First-principles data

| crystal | space group | system | functional | remark | result |
|---|---|---|---|---|---|
| EtOH adsorbed on hydroxylated α-Al2O3(1-102), with 4.1 terminal OH and 4.1 bridging OH per nm² | - | molecularly adsorbed at 0.82 per nm² | HSE06-D3//r²SCAN+rVV10 | not checked against measurements | E_ad (negative values indicate attraction to the surface) -1.81 eV |
| a free-standing (-111) film of 6 cation layers cut from monoclinic (P21/c) ZrO2 | - | bare, doped with 1 Ca for Zr and 1 O vacancy per 44 Å² cell, dopants in the second cation layer | PBEsol on r²SCAN+rVV10 geometries | the same calculation in r2SCAN+rVV10 missed its lab check; includes a move of the O vacancy to the surface | Ca segregation energy relative to the film center, negative when favorable -0.931 eV per Ca |
| a single Na adatom on Zn(0001) | - | - | r²SCAN+rVV10 | this method missed its lab check on barriers; a barrier under about 0.01 eV isn't resolved | hopping diffusion barrier E_hop along the lowest-barrier direction 0.003 eV |
| amorphous In-Ga-Zn-O (In:Ga:Zn = 2:1:2) | - | O atom (bonded to 2 In, 1 Ga and 1 Zn; 3.63 Å from the defect) at interstitial H (charge -1; as a hydroxyl; nearest metals Zn at 2.4 Å, In at 2.5 Å, Zn at 2.6 Å, Zn at 3.0 Å and In at 3.0 Å) | LAK on r²SCAN geometries | such values missed their lab check; a learned potential made the glass; it may ionize in a larger cell; metals trap two of the electrons, and in HSE06 such forms are almost never as stable as charge +1; includes a lasting rearrangement of the glass | ¹⁷O NMR quadrupolar coupling parameter C_Q 2.39 MHz |
| V_O–N complex near the a-HfO₂/a-InGa₃Zn₂O₈ interface | - | within non-crystalline HfO₂, 0.2 Å from interface no. 1 | HISS | one site in one model; shallow levels aren't counted; includes a wider rearrangement of the stack; a more oxidized form may be more stable | q(E_F = E_VBM), a-InGa₃Zn₂O₈ 5 e |
| perovskite-structured KNbO₃ | - | (111) film, ε_∥ = 0% (biaxial), Cm, pc axes a ≤ b ≤ c | PBEsol on r²SCAN+rVV10 geometries | not checked against measurements; functionals give different space groups | mean Z*_aa(O) -3.10 e; mean Born charge of oxygen in the b direction -3.03 e; avg. O Born effective charge (BEC, cc component) -3.03 e |
| HfZrO₄ | #7 | defect pair of a W atom occupying a Hf lattice site and a Ga atom occupying a Hf lattice site, polar orthorhombic phase, Hf and Zr in alternate (001) planes, charge 0, spin 1/2, about C1 symmetry, nucleus: Zr with 7 O at 2.02 to 2.32 Å, 3.46 Å from the atom with the most spin | HSE06 | hardly checked against measurements for such a metal; the isotropic part is numerically unsure by about 3 MHz; the isotropic part lacks core polarization | A(⁹¹Zr) principal value (smallest in magnitude) -9.56 MHz; intermediate-magnitude principal value of the ⁹¹Zr hyperfine tensor -10.5 MHz; ⁹¹Zr hyperfine interaction tensor eigenvalue of greatest magnitude -11.4 MHz |
| a-Ga₂O₃ | - | one N2 molecule, at one cell's bottleneck, in a ring of 5 Ga and 5 O atoms, centred 1.68 Å from the nearest atom of the undisturbed glass, closest contact N to O 2.17 Å, at the transition state | r²SCAN+rVV10 | a learned potential made the glass; for the intact gas, which may also react with the glass; a lower path may be missing | net Bader charge on the molecule -0.21 e; length of the intramolecular bond (r_intra) 1.122 Å; maximum displacement magnitude among the glass matrix atoms 0.67 Å; strain energy of the glass network 1.66 eV |